First-principles data

r2SCAN gives Li2TcGaH6 in #8 an electron occupation of the 4d subshell per technetium atom of 6.4, a VBM-referenced center of mass of the occupied Tc 4d partial DOS of -2.27 eV, an electron occupation of the 4s subshell per gallium atom of 1.3, a VBM-referenced center of mass of the occupied Ga 4s partial DOS of -5.07 eV, an electron occupation of the 4p subshell per gallium atom of 1.7 and a VBM-referenced center of mass of the occupied Ga 4p partial DOS of -2.54 eV. r2SCAN gives Sr2CrN3 in Cmcm an electron occupation of the 3d subshell per chromium atom of 4.4, a centroid of the occupied Cr 3d PDOS (EF = 0) of -4.64 eV, an electron occupation of the 2p subshell per nitrogen atom of 4.3 and a centroid of the occupied N 2p PDOS (EF = 0) of -4.01 eV. r²SCAN+U gives SrLaCuGaO5 in Cc an electron occupation of the 5d subshell per lanthanum atom of 1.1, a VBM-referenced center of mass of the occupied La 5d partial DOS of -3.29 eV, an electron occupation of the 4f subshell per lanthanum atom of 0.2, a VBM-referenced center of mass of the occupied La 4f partial DOS of -2.38 eV, an electron occupation of the 3d subshell per copper atom of 9.2 and a VBM-referenced center of mass of the occupied Cu 3d partial DOS of -3.58 eV. r²SCAN+rVV10 gives Ba2MgAg3Bi4 in P-4m2 an electron occupation of the 5p subshell per barium atom of 6.0, a centroid of the occupied Ba 5p PDOS (EF = 0) of -14.36 eV, an electron occupation of the 4d subshell per silver atom of 9.9, a centroid of the occupied Ag 4d PDOS (EF = 0) of -5.08 eV, an electron occupation of the 6s subshell per bismuth atom of 1.9 and a centroid of the occupied Bi 6s PDOS (EF = 0) of -11.19 eV. r2SCAN predicts that NaEr(SO4)2 in P21/m has an electron occupation of the 5d subshell per erbium atom of 1.2, a VBM-referenced center of mass of the occupied Er 5d partial DOS of -4.18 eV, an electron occupation of the 3p subshell per sulfur atom of 1.2, a VBM-referenced center of mass of the occupied S 3p partial DOS of -6.27 eV, an electron occupation of the 2p subshell per oxygen atom of 4.9 and a VBM-referenced center of mass of the occupied O 2p partial DOS of -2.95 eV. r2SCAN gives Ni2RuZnN in #123 an electron occupation of the 2p subshell per nitrogen atom of 4.2 and a centroid of the occupied N 2p PDOS (EF = 0) of -7.47 eV. r2SCAN predicts that LaY3Pd2 in #26 has an electron occupation of the 5d subshell per lanthanum atom of 2.3, a centroid of the occupied La 5d PDOS (EF = 0) of -1.56 eV, an electron occupation of the 4f subshell per lanthanum atom of 0.1, a centroid of the occupied La 4f PDOS (EF = 0) of -1.80 eV, an electron occupation of the 4d subshell per yttrium atom of 2.0 and a centroid of the occupied Y 4d PDOS (EF = 0) of -1.55 eV. r2SCAN predicts that LaIrSi in #194 has an electron occupation of the 5d subshell per lanthanum atom of 2.1, a centroid of the occupied La 5d PDOS (EF = 0) of -2.65 eV, an electron occupation of the 4f subshell per lanthanum atom of 0.2, a centroid of the occupied La 4f PDOS (EF = 0) of -2.01 eV, an electron occupation of the 5d subshell per iridium atom of 8.1 and a centroid of the occupied Ir 5d PDOS (EF = 0) of -3.02 eV. r2SCAN gives Ti3Pd4Cu2 in #15 an electron occupation of the 3d subshell per titanium atom of 2.8, a centroid of the occupied Ti 3d PDOS (EF = 0) of -2.35 eV, an electron occupation of the 4d subshell per palladium atom of 9.2, a centroid of the occupied Pd 4d PDOS (EF = 0) of -3.86 eV, an electron occupation of the 3d subshell per copper atom of 9.7 and a centroid of the occupied Cu 3d PDOS (EF = 0) of -3.42 eV. r2SCAN gives AuGeSe in #29 an electron occupation of the 4p subshell per selenium atom of 4.5 and a centroid of the occupied Se 4p PDOS (EF = 0) of -3.55 eV. r²SCAN+U gives orthorhombic perovskite CaMnO3 an electron occupation of the 3d subshell per manganese atom of 4.8, a VBM-referenced center of mass of the occupied Mn 3d partial DOS of -3.81 eV, an electron occupation of the 2p subshell per oxygen atom of 5.1 and a VBM-referenced center of mass of the occupied O 2p partial DOS of -2.17 eV. r²SCAN+U predicts that La2TiVO6 in #14 has an electron occupation of the 5d subshell per lanthanum atom of 1.1, a VBM-referenced center of mass of the occupied La 5d partial DOS of -5.32 eV, an electron occupation of the 4f subshell per lanthanum atom of 0.2, a VBM-referenced center of mass of the occupied La 4f partial DOS of -4.21 eV, an electron occupation of the 3d subshell per titanium atom of 1.9 and a VBM-referenced center of mass of the occupied Ti 3d partial DOS of -5.59 eV. r²SCAN+U gives FeTi4(PO4)6 in P-1 an electron occupation of the 2p subshell per oxygen atom of 5.0 and a VBM-referenced center of mass of the occupied O 2p partial DOS of -3.81 eV. r2SCAN gives LaMn2Al9 in #191 an electron occupation of the 5d subshell per lanthanum atom of 1.9, a centroid of the occupied La 5d PDOS (EF = 0) of -2.34 eV, an electron occupation of the 4f subshell per lanthanum atom of 0.2, a centroid of the occupied La 4f PDOS (EF = 0) of -0.97 eV, an electron occupation of the 3d subshell per manganese atom of 6.2 and a centroid of the occupied Mn 3d PDOS (EF = 0) of -1.90 eV. r²SCAN+U+rVV10 gives NH4CoPO4·H2O in Pmn21 an electron occupation of the 2p subshell per nitrogen atom of 4.2, a VBM-referenced center of mass of the occupied N 2p partial DOS of -8.15 eV, an electron occupation of the 1s subshell per hydrogen atom of 0.4, a VBM-referenced center of mass of the occupied H 1s partial DOS of -8.36 eV, an electron occupation of the 3d subshell per cobalt atom of 7.2 and a VBM-referenced center of mass of the occupied Co 3d partial DOS of -2.52 eV. r²SCAN+U predicts that Ra2CeUO6 in #225 has an electron occupation of the 5d subshell per cerium atom of 1.2, a VBM-referenced center of mass of the occupied Ce 5d partial DOS of -5.26 eV, an electron occupation of the 4f subshell per cerium atom of 1.3, a VBM-referenced center of mass of the occupied Ce 4f partial DOS of -0.51 eV, an electron occupation of the 6d subshell per uranium atom of 1.6 and a VBM-referenced center of mass of the occupied U 6d partial DOS of -5.66 eV.